First-principles data

crystal, system, theory, remark, electronic energy of the product complex relative to the separated reactants [kJ/mol]
wet-etch reaction in which aqueous F⁻ breaks the Si-Si bond of silicon modeled as a Si(SiH₃)₂(OH)-SiH₃ cluster, "1 further explicit water, etchant at 1 mol/L, associative path", ωB97M-V/SMD//B3LYP-D4, "this method missed its lab check; with so few waters the separated reactants lie too high, so the etchant seems too reactive", -120.4
aqueous cleavage of the B-N bond of B(NH2)(OH)-NHB(NH2)2 (a cluster model of boron nitride) by OH⁻, "with 3 extra explicit water molecules and 1 M etchant, via an associative route", ωB97M-V/SMD//B3LYP-D4, this method missed its lab check, -78.2
Si–Si bond cleavage in the SiGe cluster model Si(GeH₃)(SiH₃)(OH)-SiH₃ by OH⁻ in aqueous solution, "with 3 extra explicit water molecules and 1 M etchant, via an associative route", ωB97M-V/SMD//B3LYP-D4, this method missed its lab check, -157.5